Computed values

| compound | system | functional | remark | computed average energy of the dopant-induced band in the gap above E_v [eV] | computed bottom of the impurity band in the band gap, measured from the valence band maximum [eV] | computed high-energy edge of the impurity band in the forbidden gap, measured from the top of the valence band [eV] | degree of filling of the impurity band in the forbidden gap [%] | Ga character of the in-gap impurity band [%] | weight of the in-gap impurity band on the neighbors of Ga [%] |
|---|---|---|---|---|---|---|---|---|---|
| Ga-doped diamond (Fd-3m) with [Ga] = 5.5×10²¹ cm⁻³ (3.12 at.% on C sites) | periodic dopants in charge state q = 0, undoped lattice parameters from r2SCAN, w/o SOC | DFT (r2SCAN) | not checked against measurements; its carriers are neither clearly free nor bound; the valence band edge is ill-defined | 0.26 | -0.37 | 0.94 | 59 | 21 | 33 |